crystal	space group	system	theory	result
(010)-oriented ordered Cd₀.₂Hg₀.₂Zn₀.₆Te surface	No. 8	8.8 Å film	HSE12s	IP 5.7 eV
(100)-oriented RuTaO₄ surface	No. 109	10.2 Å film	DFT (LDA)	density of electronic states g(E) within roughly 0.2 eV on either side of the Fermi level 0.580 states/eV per atom; spin polarization ratio near the Fermi energy -33.06 %; maximum spin magnetic moment on a single atom 0.826 μB
FeMnCaSi₂	No. 119	Fe-site Cr (CrFe), 1 in 5	DFT (r2SCAN)	a-axis length 3.906 Å; length of lattice vector c 10.55 Å; doped-site bond distance d_avg, averaged over the 4 nearest neighbours 2.411 Å; volume change per atom 1.821 %
Pt₂Co₄MoTa	No. 38	neutral Pt antisite on the Ta site (PtTa), 32-atom cell	BEEF-vdW	density of electronic states g(E) within roughly 0.4 eV on either side of the Fermi level 0.912 states/eV per atom; spin polarization ratio near the Fermi energy -22.63 %; net spin magnetic moment per cell 14.52 μB; maximum spin magnetic moment on a single atom 1.212 μB
Cu₅NiPt₂	No. 55	neutral Ni vacancy (VNi), 32-atom cell	DFT (r2SCAN)	density of electronic states g(E) within roughly 0.4 eV on either side of the Fermi level 0.671 states/eV per atom
(110)-oriented IrFeTiHf surface	No. 216	4.4 Å film	MACE-MPA-0 (machine-learned potential)	specific surface energy 1.8 J/m^2
Cu2InMnSe4	I-42m	Mg substituting for In, 1 in 4	hybrid DFT (HSE06)	net spin magnetic moment per cell 15 μB; maximum spin magnetic moment on a single atom 4.237 μB
PtIr₃Ge₄	No. 6	Ir-site Ru (RuIr) (site 1 of 3), 1 in 12	DFT (PBEsol)	energy of substitution 0.4 eV
Ag₃Pd₄Te	No. 139	neutral Ag vacancy (VAg) (14-fold site), 32-atom cell	DFT (r2SCAN)	density of electronic states g(E) within roughly 0.4 eV on either side of the Fermi level 0.423 states/eV per atom
TaW2Mo4	I4mm	-	DFT (PBEsol)	ΔHf -0.1 eV/atom
(110)-oriented WVGeSi₃ surface	No. 99	11.3 Å film	rMS-RPBEl	work function φ 4.0 eV
Ag₄PdSr	No. 216	neutral Pd antisite on the Ag site (PdAg), 24-atom cell	SOGGA	density of electronic states g(E) within roughly 0.4 eV on either side of the Fermi level 0.304 states/eV per atom